Calculated properties

Task: estimate the MACE-MPA-0 (machine-learned potential) result for LuGa2AlO6 in Cm, No. 8 (remark: without LO-TO splitting).
Answer: top optical phonon 746 cm⁻¹

Task: estimate the PET-OMat-S (machine-learned potential) result for HfNb2N3 in P-3m1, No. 164.
Answer: energy of formation -1.23 eV per atom

Q: What does PBE give for CoFe in R-3m?
A: The net moment is 1.88 μB per atom.
Experiment gives CoFe (Pm-3m) a saturation moment per atom of 2.5 μB (0 K).

Q: What does rev-vdW-DF2 give for CdI2-type FeI2 (uniaxial strain ε = +2% along [11-20])?
A: The volume is 30.3 Å³ per atom.

Q: What does PBE give for W2MoCrN4 in Cm, No. 8 ((100) biaxial strain, ε = +1.5%) (remark: doubtful)?
A: The density of states within about 0.2 eV of the Fermi level is 0.501 states/eV per atom, the energy relative to the unstrained cell is 8.231 meV/atom and the mean in-plane stress, positive in tension is 9.078 GPa.

Q: What does MACE-MPA-0 (machine-learned potential) give for Li2SrMgAsPO8 in P3, No. 143?
A: The shear modulus (Hill average) is 45.95 GPa, the Young's modulus (Hill average) is 117.1 GPa, the elastic constant C11 is 151.6 GPa, the elastic constant C12 is 63.93 GPa, the elastic constant C13 is 50.09 GPa and the elastic constant C33 is 148.8 GPa.

Q: What does PBEsol give for SnGe2SiO8 in P-1 (+1% biaxial strain in the (001) plane)?
A: The energy relative to the unstrained cell is 2.342 meV/atom and the mean in-plane stress, positive in tension is 3.810 GPa.

Q: What does PET-MAD-S 1.6 (machine-learned potential) give for a two-dimensional structure of ordered Hf0.5Zr0.5SeTe (uniaxial strain of +3% parallel to the shortest primitive vector)?
A: The energy relative to the unstrained cell is 6.458 meV/atom and the uniaxial stress, positive in tension is 1.551 N/m.

Q: What does PET-OMat-S (machine-learned potential) give for Pt3NiGe2Si2 in Pm, No. 6?
A: The lowest optical phonon at the zone centre (negative if imaginary) is 49.94 cm⁻¹.

Task: estimate the PBE result for BaHf2O5 in C2/m (on the lattice of BaTi2O5).
Answer: computed smallest direct gap 3.669 eV

Task: estimate the MACE-MPA-0 (machine-learned potential) result for alpha-Nb2C in Pnma, No. 62 (uniaxial strain ε = -1.6% along [010]).
Answer: energy relative to the unstrained cell 2.661 meV/atom and uniaxial stress, positive in tension -3.850 GPa

Task: estimate the EAM (force field) result for TaWCo6 in P-6m2, No. 187 (remark: without LO-TO splitting).
Answer: top optical phonon 299 cm⁻¹

Task: estimate the PET-OMat-S (machine-learned potential) result for VWN2 in Pmm2, No. 25 (uniaxial strain ε = -0.8% along [001]).
Answer: energy relative to the unstrained cell 1.076 meV/atom and uniaxial stress, positive in tension -4.479 GPa

Task: estimate the r²SCAN result for SrZn2Ge2 in I4/mmm (-1% uniaxial strain along [100]).
Answer: density of states within about 0.2 eV of the Fermi level 0.183 states/eV per atom, energy relative to the unstrained cell 0.630 meV/atom and uniaxial stress, positive in tension -1.023 GPa

Q: What does HSE06@PBE give for Mg2SO in P4/mmm, No. 123 ((001) biaxial strain, ε = +0.5%)?
A: The computed band gap is 4.59 eV.

Task: estimate the PBE result for LaCo10Ga3 in Fmm2, No. 42.
Answer: lattice constant a 11.27 Å, lattice constant b 11.36 Å and lattice constant c 11.63 Å

Q: What does LDA give for Sr2SnZrS2O4 in I4/m, No. 87?
A: The volume is 16.3 Å³ per atom.

Task: estimate the SevenNet-l3i5 (machine-learned potential) result for FeCoNi2 in R-3m, No. 166 ((0001) biaxial strain, ε = -1%).
Answer: volume 10.7 Å³ per atom

Task: estimate the r²SCAN+rVV10 result for VMoSe2Te2 in P-6m2, No. 187.
Answer: net moment 0.17 μB per atom

Task: estimate the HSEsol result for Cs4TiSnCl12 in P4/mmm, No. 123 (0.5 GPa).
Answer: computed smallest direct gap 3.659 eV

Q: What does SevenNet-0+D3(BJ) (machine-learned potential) give for Al2GeSiO7 in Cm?
A: The energy of formation is -2.64 eV per atom.

Task: estimate the r²SCAN result for HfZr2N3 in Cm, No. 8 (uniaxial strain ε = -1.2% along [001]).
Answer: longest distance from N to its first shell of neighbours 2.312 Å and mean transverse strain 0.357 %

Q: What does PET-OMat-S (machine-learned potential) give for TlGaSeTe in Cm, No. 8?
A: The energy of formation is -0.34 eV per atom.

Task: estimate the SevenNet-0 (machine-learned potential) result for Na3ClI2 in P-3m1, No. 164 (remark: without LO-TO splitting).
Answer: top optical phonon 167 cm⁻¹

Task: estimate the MACE-MPA-0 (machine-learned potential) result for Ba2CaHf3O9 in Cmmm.
Answer: energy of formation -3.48 eV per atom

Task: estimate the rSCAN result for TiAl in P4/nmm.
Answer: density of states within about 0.2 eV of the Fermi level 0.900 states/eV per atom and mean Fermi velocity 2.653 10⁵ m/s

Task: estimate the PBE result for TiMn2 Laves phase (+3% strain along the [1-100] axis, no transverse cell relaxation).
Answer: density of states within about 0.4 eV of the Fermi level 1.308 states/eV per atom

Task: estimate the PBE result for delta-TaN in Fm-3m, No. 225 (remark: doubtful).
Answer: bulk modulus 332 GPa
As measured, TaN (phase not stated) has a bulk modulus of 288 GPa.

Q: What does PBEsol give for Ga3NPAs in P3m1, No. 156?
A: The energy of formation is -0.18 eV per atom.

Task: estimate the r²SCAN+D3(BJ) result for ordered Ta0.5Nb0.5STe in P3m1, No. 156.
Answer: energy of formation -0.84 eV per atom

Task: estimate the WC result for Mo2Al in I4/mmm, No. 139.
Answer: computed band gap 0.00 eV

Q: What does PBE give for AgCuAu2Sn2 in Immm, No. 71 (uniaxial strain ε = +0.75% along [001])?
A: The density of states within about 0.2 eV of the Fermi level is 0.357 states/eV per atom.